First-principles data

compound; symmetry; case; functional; remark; result
In₅P₄As(100); I-4m2; t_film = 4.2 Å; r2SCAN; -; electron affinity 3.49 eV
MnBi₂Te₄; R-3m; neutral v_Te center (3-fold site), +3% biaxial (0001) strain, 28-atom supercell, elemental reference states; LDA; doubtful: it includes the strain energy of another functional's geometry; formation energy 1.76 eV